Simulation summary

When AgCuNi2O4 (space group #187) is calculated with PET-OMat-S (machine-learned potential), the softest optical mode frequency at q = 0 (negative if unstable) is 41.20 cm^-1. We ran HISS on TiPtHg (space group #129) and found that its softest optical mode frequency at q = 0 (negative if unstable) is 46.93 cm^-1.